compound; symmetry; theory; average vanadium spin moment with its induced spin polarisation included [μB]
Hf2V3Ga; No. 166; DFT (r2SCAN); 1.33